DFT results

According to r2SCAN+rVV10, the reaction O-H* + MoO2Br2 → O-MoOBr2(OH)* on amorphous Ta2O5 with 4.7 OH per nm² (1.27 nm² cell) (remark: this method missed its lab check on barriers; a higher saddle may lie on the way; includes a surface proton's move; one patch of a glass that a learned potential made; other bonds change too; the slab has a lower form) has an activation barrier from the adsorbed state of 0.18 eV. According to DFT-r2SCAN, an O atom (bonded to 3 Ga; 2.09 Å from the defect) at an O vacancy holding one H (charge -1; as H on metal; the missing O was bonded to 1 Ga and 3 Zn; nearest metals Ga at 1.6 Å, Zn at 1.6 Å, Ga at 2.0 Å, Ga at 3.2 Å and Ga at 3.3 Å) in amorphous mixed oxide of indium, gallium and zinc in the atomic proportions 1:3:2 (remark: such values missed their lab check; a learned potential made the glass; it may ionize in a larger cell; metals trap two of the electrons, and in HSE06 such forms are almost never as stable as charge +1) has an oxygen-17 quadrupolar coupling C_Q of 5.07 MHz and an EFG tensor asymmetry of 0.73. According to rev-vdW-DF2, WCl5(a) + BH2(a) → WCl4(a) + BH2Cl(a) on a W(110) surface (remark: this method puts whole depositions too far uphill) has a reaction energy E_rxn, non-interacting separate adsorbates of -0.05 eV. According to PBE0-D3(BJ), the gas-phase reaction Si(NMe2)3(OSiMe3) → Si(NMe2)3 + OSiMe3 (remark: not checked against measurements) has a bond dissociation enthalpy (BDE) at 298 K of 560.5 kJ/mol and a ΔrS(298 K, 1 bar) of 213 J/(mol K). At the RPBE//rev-vdW-DF2 level, the reaction Al(CH3)2* + TiF4* → Al(CH3)2F* + TiF3* on Al-terminated γ-TiAl(110) shows an ETS − EIS, with the reactants adsorbed separately as the initial state of 0.57 eV. According to r2SCAN with semicore states, an In atom (bonded to 6 O at 2.07 to 2.31 Å) (the higher in coupling of 2 such) in amorphous In-Zn oxide (In:Zn = 1:1) (defect-free, quenched sample 2) (remark: such values missed their lab check, which had only other elements; a learned potential made the glass) has a ¹¹⁵In nuclear quadrupole coupling constant (C_Q) of 200 MHz. According to CCSD(T)//PBE0-D3(BJ), the gas-phase reaction Sn(iPr)(NMe2)3 → SnH(iPr)(NMe2)2 + MeN=CH2 (remark: not checked against measurements) has a reaction enthalpy ΔHr at T = 298 K of 101.8 kJ/mol. At the ωB97M-V//ωB97X-D3(BJ) level, the gas-phase fragmentation of the rearranged RhOI2⁺ cation to O⁺ and neutral RhI2 (remark: not checked against measurements; unsure, as CCSD(T) disagrees; a ground state's spin is unsure) shows a fragmentation energy at 0 K of 7.96 eV. According to DFT-r2SCAN, O_i in a melt-quenched a-InGaZnO4 model, dT/dt = -270 K/ps during the quench (peroxo site (q = 0 geometry), O(1)–Zn 1.91/1.98 Å, O(2)–Ga 1.91 Å, O(2)–Zn 2.16 Å) (remark: a learned potential made the glass; not checked against measurements, and a related check on crystals missed; a single hole may be bound too weakly; one site in one model) has a (0/-) CTL below the CBM of 0.78 eV, a (-/2-) CTL below the CBM of 1.07 eV, a (0/-) CTL above the VBM of 0.74 eV and a (-/2-) CTL above the VBM of 0.44 eV. At the r2SCAN+rVV10 level, the reaction Hf(MeCp)2Me(OMe) → C14H19HfO* + H* (by C-H scission; Hf(MeCp)2Me(OMe) = methoxo(methyl)bis(methylcyclopentadienyl)hafnium) at a full inhibitor layer of aniline (bound by aniline → C6H6N* + ½ H2; 1.9 per nm²), less one molecule per cell, on bare Ru(0001) (1.57 nm² cell) (remark: an unconfirmed saddle; other bonds change too) shows a r‡(C–H) for the reacting atoms of 1.54 Å, a r‡(H–Ru) for the reacting atoms of 1.64 Å and a r‡(C–Ru) for the reacting atoms of 2.08 Å. At the rev-vdW-DF2 level, *SiClF → *SiF + *Cl on C54-TiSi2(111) (Si-terminated) (remark: this method missed its lab check; the saddle has no imaginary mode on a rigid slab; the surface itself rearranges) shows a transition-state energy relative to the adsorbed reactant of 0.50 eV. According to rev-vdW-DF2, an ordered monolayer of the amine C6H7N (R-NH2 → RNH2*, R = phenyl) on clean Cu2O(111) surface (3.23 molecules/nm², 1 per cell) (remark: a non-stoichiometric surface may be more stable; includes a rearrangement of the surface) has a mean number of adsorbate–substrate bonds of 1 per molecule and a N(molecule)–Cu(surface) bond length of 1.96 Å. According to B2GP-PLYP-D3(BJ)//ωB97X-D3(BJ), the gas-phase ion-pair formation e⁻ + Ru(CO)4(CNMe) → Ru(CO)4⁺ + CNMe⁻ (as loosely held pieces) + e⁻ (CNMe: methyl isocyanide) (remark: not checked against measurements) has a thermochemical onset at 0 K of 9.72 eV. According to LAK on r2SCAN geometries, an O atom (bonded to 2 Ga and 2 Zn at 1.81 to 2.33 Å) in amorphous In-Ga-Zn oxide (In:Ga:Zn = 1:2:1) (defect-free, quenched sample 1) (remark: such values missed their lab check; a learned potential made the glass) has an oxygen-17 quadrupolar coupling C_Q of 2.78 MHz. At the transition-state theory on r2SCAN+rVV10 level, the reaction [C6H5N]H* + MoCp2H2 → [C6H5N]MoH(C5H5)2* + H2 (MoCp2H2 = bis(cyclopentadienyl)dihydridomolybdenum) at a full inhibitor layer of aniline (bound by aniline → C6H6N* + ½ H2; 4.5 per nm²), less one molecule per cell, on clean TiN(100) (1.78 nm² supercell, gas pressure 10 Pa) (remark: not checked against measurements; a higher saddle may lie on the way; a spectator ligand has slipped on or left its metal; an unconfirmed saddle; other bonds change too; with estimated vibrations) shows a log10 of the net turnover frequency in s⁻¹ at 150 °C, neglecting competing reactions of -38.5, a log10 of the net turnover frequency in s⁻¹ at 250 °C, neglecting competing reactions of -31.3 and a log10 of the net turnover frequency in s⁻¹ at 350 °C, neglecting competing reactions of -26.4. At the ωB97M-V/C-PCM//B3LYP-D4 with no outer waters level, the aqueous equilibrium [TiF4(H2O)2]⁻ + F⁻ ⇌ [TiF5(H2O)]²⁻ + H2O (remark: the same calculation in ωB97M-V/SMD missed its lab check) shows a log K for binding at 25 °C of 8.4. At the DFT-PBEsol level, polar o-HfO2 with 3.12% of the cations replaced by Ba and 1.56% of the O sites left vacant as compensation (in-plane cell vectors of the polar phase's (001) plane scaled by 0% biaxial strain, own orientation of lowest energy, one special quasi-random Hf31BaO63 cell) (remark: not checked against measurements) shows an energy relative to the polar orthorhombic Pca2_1 film of 0.0 meV per formula unit. At the r2SCAN on r2SCAN+rVV10 geometries level, a Ti atom (in C9H21O3Ti; bonded to 3 O, and to 2 O of the surface) of the adsorbed product of the step O-H* + Ti(OiPr)4 → O-Ti(OiPr)3* + iPrOH on hydroxylated anatase TiO2(001) at a terminal OH coverage of 4.7 nm⁻² (areal coverage of 0.78 per square nanometer) (remark: the real surface's full reconstruction is left out; the product may have lower forms) shows an initial-state Bader charge of Ti (no core hole) of 2.26 e, a net Bader charge of the core-ionized titanium atom, core-hole charge included of 2.06 e and a ΔN_Bader of the adsorbate (core-hole state minus ground state, overestimates charge transfer) of 0.33. At the DFT-r2SCAN level, a Zn atom (bonded to 4 O; 3.05 Å from the defect) at interstitial H (charge -1; as H on metal; nearest metals Zn at 1.7 Å, Zn at 1.8 Å, Zn at 2.5 Å, Zn at 2.6 Å and Zn at 3.0 Å) in amorphous In-Zn mixed oxide with a molar In-to-Zn ratio of 1:3 (remark: not checked against measurements; a learned potential made the glass; usually not the lowest form at this charge; includes a lasting rearrangement of the glass; without the cell's charged background, about 0.2 eV higher per unit of positive charge; with the core hole its sign may differ) shows a Zn 1s XPS binding energy shift (initial-state approximation) referenced to the mean of all Zn sites in the defect-free film of -0.16 eV and a Zn 1s BE shift (initial state only, same atom, defective minus pristine) of 0.11 eV. At the r2SCAN on HSE06 geometries level, the Si vacancy (VSi) in zircon (ZrSiO4) (charge -1, spin 1/2, about C1 symmetry, nucleus: O with 1 O at 1.31 Å, part of the defect and with the most spin) (remark: the state is in doubt; in a test radical the isotropic part was over 25% off the all-electron value) shows a Fermi contact hyperfine coupling a_iso of ¹⁷O of -95.4 MHz and an electron–nuclear dipolar coupling constant T for ¹⁷O (A∥ = A_iso + 2T) of -113 MHz. At the a mean-field microkinetic model on RPBE//rev-vdW-DF2 (worse than guessing on published processes) level, thermal ALD of RuSi on Ru/Si-terminated CsCl-type RuSi(110) from Ru(C6H6)(chd), then SiH4, then H2 (doses: 10 Pa for 2 s then 100 Pa for 10 s then 100 Pa for 10 s, with 5 s purges, chd: 1,3-cyclohexadiene) (remark: this model missed its lab check; growth from the precursor alone may be false; the model has no sink for the precursor's carbon, so any that stays limits growth; no growth of RuSi; that may be false, as this functional puts deposition too far uphill) shows a net growth per cycle (GPC) of Ru at 100 °C of 0.00 atoms/nm², a net growth per cycle (GPC) of Si at 100 °C of 0.00 atoms/nm², a net growth per cycle (GPC) of Ru at 200 °C of 0.00 atoms/nm², a net growth per cycle (GPC) of Si at 200 °C of 0.00 atoms/nm², a net growth per cycle (GPC) of Ru at 300 °C of 0.00 atoms/nm² and a net growth per cycle (GPC) of Si at 300 °C of 0.00 atoms/nm². At the PBEsol ΔSCF on r2SCAN geometries level, Mg on Zr's site next to interstitial H in monoclinic ZrO2 (space group P21/c) (charge -1, atom: O with 3 Zr at 2.10 to 2.24 Å and 1 Mg at 2.14 Å, 2.1 Å from the defect) (remark: such values missed their lab check) shows an O 1s BE shift referenced to the same crystallographic site in the pristine host of -0.55 eV and an O 1s BE shift referenced to the mean over O sites in the pristine host of -0.33 eV. At the DFT-r2SCAN level, a Hf atom (bonded to 7 O at 2.05 to 2.33 Å; 5.5 Å into the amorphous HfO2 from the electrode's outer plane) in a stack of amorphous HfO2 MIM capacitor with W(110) electrodes (remark: one small model of the interface; the stack has a lower, rebuilt form) shows a ground-state atoms-in-molecules (AIM) charge on Hf of 2.69 e. According to r2SCAN+rVV10, a 5-atom W cluster on bare ZrN(100) (unreacted with the surface) (remark: this method missed its lab check; the program warned about an electronic state) has an energy of the heaped or upright form less the flat-lying form of -1.10 eV. According to PBE0-D3(BJ)/SMD//B3LYP-D4, the Si etch reaction in which HF2⁻(aq) accompanied by NH4⁺(aq) cleaves the Si-Si bond of the model cluster SiH2(SiH3)-SiH3 (with 3 additional explicit waters, etchant as a preformed complex at 1 M, direct adduct-free alternative to the lowest pathway located) (remark: this method missed its lab check) has an activation free energy at 25 °C (largest rise from the reactants or any earlier minimum) of 111.0 kJ/mol. According to optB88-vdW//rev-vdW-DF2, the elementary step SiF3CH3* + * → SiF2CH3* + F* on Mo(110) (remark: the same calculation in rev-vdW-DF2 missed its lab check; DFT didn't follow the whole path) has a transition-state energy relative to the adsorbed reactant of 0.38 eV and an apparent activation barrier, referenced to the gas-phase reactant of -0.02 eV. According to rev-vdW-DF2, the reaction CoCp2* → Co(Cp)* + (Cp)* on Co(0001) (remark: this method missed its lab check; it probably has a faster way to split; the saddle is mainly another motion than the bond's breaking) has a transition-state energy relative to the adsorbed reactant of 1.00 eV and an apparent activation barrier, referenced to the gas-phase reactant of -0.41 eV. At the r2SCAN on r2SCAN+rVV10 geometries level, a surface O atom (bonded to H and Al; accepting an H bond from O, donating an H bond to Cl; level with the adsorbate-free surface's top heavy atom) beside intact adsorbed HfCl4 on AlN(0001) with three OH and one H2O per four outermost Al atoms, one on each (areal coverage of 1.00 per square nanometer) (remark: the slab has an unscreened polarization field; the surface is metastable, as it has a lower form; at best metastable, as a reacted form is lower; a bond of the surface opens) shows an initial-state Bader charge of O (no core hole) of -1.46 e and a net Bader charge of the core-ionized oxygen atom, core-hole charge included of -0.89 e. According to DD-r2SCAN, interstitial Ge in diamond-cubic Ge (space group Fd-3m) (net spin 0 μB at charge +2 and 1 μB at charge +1) (remark: one charge is never the lowest (negative U); from an extrapolated curve; such values missed their lab check) has a lattice relaxation energy in charge state +1, starting from the relaxed structure of charge state +2 of 0.41 eV. According to ωB97M-V/SMD//B3LYP-D4, the third transition state in the aqueous cleavage of the Si-N bond of Si(NH2)3-NHSiH3 (a cluster model of silicon nitride) by NH2OH (by its O) (3 further explicit waters, etchant at 1 mol/L, associative path; at this point: Si-N breaks and H transfer) has a WBI of the Si–N bond to the leaving group of 0.37, an IAO-derived charge of the silicon center of 1.71 e and an IAO charge q(N) of the leaving atom of -0.93 e. At the scalar-relativistic ωB97M-V level, an isolated neutral Xe–Ba atom pair (lowest-energy electronic solution found, vs. two non-interacting atoms) (remark: not checked against measurements) shows an E_int at R = 2.4 Å of 4.543 eV, an E_int at R = 2.6 Å of 2.463 eV, an E_int at R = 2.8 Å of 1.348 eV, an E_int at R = 3 Å of 0.759 eV, an E_int at R = 3.25 Å of 0.395 eV and an E_int at R = 3.5 Å of 0.221 eV. At the DFT-HSE06 level, a Mo-on-B substitution (MoB) in Al7BN8 (space group Cm) (chemically ordered alloy) (remark: less sure for a partly filled d or f shell; a charge may not be stable; the carriers may be the host's own; the host's gap may be too narrow) shows a (-/3-) CTL above the VBM of 4.95 eV and a (-/3-) CTL below the CBM of 0.10 eV.